DFT results

| formula | case | method | remark | quadrupole coupling C_Q of ¹⁷O [MHz] |
|---|---|---|---|---|
| a-InGaZnO₄ (cooling rate 3 K/ps) | O atom (bonded to 2 In and 1 Zn; 3.06 Å from the defect) at interstitial H (charge -1; as H on metal; nearest metals Zn at 1.8 Å, In at 2.0 Å, In at 2.4 Å, Ga at 2.7 Å and Ga at 2.7 Å) | LAK on r2SCAN geometries | such values missed their lab check; a learned potential made the glass; usually not the lowest form at this charge | 5.19 |